According to HISS, a sulfur atom occupying an oxygen lattice site in monoclinic HfO2 (on the O site with 3 Hf neighbours at a mean 2.08 Å, net spin 0 μB at charge +2 and 1 μB at charge +1) (remark: it has rearranged away from the named sites; a lower electronic state was found; one charge is never the lowest (negative U); the host also self-traps holes; such values missed their lab check) has a vertical emission energy if radiative (hole capture at charge +1) of 0.41 eV and a vertical photoionization energy (hole release from charge +2) of 5.55 eV.
At the HISS level, a tantalum atom occupying a silicon lattice site in beta-Si3N4 in P63/m (net spin 1 μB at charge 0 and 0 μB at charge -1) (remark: the spin is unsure; a lower electronic state was found; such values missed their lab check) shows a vertical emission energy if radiative (electron capture at charge 0) of 0.64 eV, a vertical photoionization energy (electron release from charge -1) of 2.91 eV, a vertical emission energy if radiative (hole capture at charge -1) of 3.72 eV and a vertical photoionization energy (hole release from charge 0) of 5.98 eV.
According to DFT (r2SCAN), a rhodium atom occupying an aluminum lattice site in corundum (Al2O3) (net spin 1 μB at charge +1 and 0 μB at charge 0) (remark: such energies were too low in their lab check) has a vertical emission energy if radiative (electron capture at charge +1) of 5.15 eV, a vertical photoionization energy (electron release from charge 0) of 6.91 eV, a vertical emission energy if radiative (hole capture at charge 0) of 0.24 eV and a vertical photoionization energy (hole release from charge +1) of 2.00 eV.
According to DFT (r2SCAN), interstitial tungsten in 4H-SiC (net spin 0 μB at charge +4 and 1 μB at charge +3) (remark: an unsure charge correction; one charge would lose its carrier to a band; such energies were too low in their lab check) has a vertical emission energy if radiative (electron capture at charge +4) of 2.31 eV and a vertical photoionization energy (hole release from charge +4) of 0.30 eV.
According to HISS, copper on a lattice site in diamond (C) (net spin 2 μB at charge -1 and 1 μB at charge -2) (remark: such values missed their lab check) has a vertical emission energy if radiative (electron capture at charge -1) of 1.50 eV, a vertical photoionization energy (electron release from charge -2) of 1.82 eV, a vertical emission energy if radiative (hole capture at charge -2) of 4.20 eV and a vertical photoionization energy (hole release from charge -1) of 4.52 eV.
At the hybrid DFT (HSE06) level, C on O's site in α-quartz SiO2 in P3221 (net spin 2 μB at charge 0 and 1 μB at charge -1) (remark: such energies were too low in their lab check) shows a vertical emission energy if radiative (electron capture at charge 0) of 1.40 eV, a vertical photoionization energy (electron release from charge -1) of 4.04 eV, a vertical emission energy if radiative (hole capture at charge -1) of 3.78 eV and a vertical photoionization energy (hole release from charge 0) of 6.42 eV.
At the HISS level, Os on Zr's site in monoclinic ZrO2 in P21/c (net spin 2 μB at charge 0 and 1 μB at charge -1) (remark: such values missed their lab check) shows a vertical emission energy if radiative (electron capture at charge 0) of 1.11 eV and a vertical photoionization energy (electron release from charge -1) of 2.98 eV.
According to DFT (r2SCAN), a technetium atom occupying a gallium lattice site in Ga1 In1 O4 Zn1 in P2/m (with its cations ordered, net spin 1 μB at charge +3 and 2 μB at charge +2) (remark: one charge would lose its carrier to a band; such energies were too low in their lab check) has a vertical emission energy if radiative (electron capture at charge +3) of 1.25 eV and a vertical photoionization energy (hole release from charge +3) of 0.54 eV.